Calculated properties

Li$_2$CaGe [Fm-3m] | r²SCAN | formation energy per atom: -0.5 eV/atom
rocksalt TaC [Fm-3m], +1.6% biaxial strain in the (001) plane | rVV10 (remark: doubtful) | strain energy: 13.34 meV atom⁻¹
Pb2SeS3 [Pmc21] | HSEsol | calculated band gap E$_g$: 0.4 eV
SnHfSSe$_3$ [Pm] | BEEF-vdW | formation energy per atom: -0.8 eV/atom
TaZn$_2$ [Fd-3m] | mBEEF | formation energy per atom: -0.1 eV/atom
CoTeMoO$_6$ [P2$_1$2$_1$2] | PBEsol+DMFT (remark: not the ground state) | highest long-lived on-site d-electron moment in the paramagnetic (PM) phase: 2.876 Bohr magnetons | largest instantaneous d-shell moment m$_{inst}$: 2.899 Bohr magnetons
MgMnTeO$_6$ [P312], at 4 GPa | PBEsol (remark: not the ground state) | magnetization M: 0.3 Bohr magnetons per atom
La$_6$Bi$_3$PTe$_2$ [C2/m] | PET-MAD-S 1.6 (machine-learned potential) (remark: without LO-TO splitting) | ω$_{max}$(Γ): 200 cm⁻¹